Q: What does HISS give for F-doped amorphous In-Ga-O (one F_O, In:Ga = 1:1) (in place of an O atom that had two Ga neighbors at 1.90 and 1.92 Å and one In neighbor at 2.24 Å) (remark: a learned potential made the glass; not checked against measurements; one site in one model; may include the glass's own relaxation)?
A: The transition level below conduction band (+1/-1) is -0.29 eV.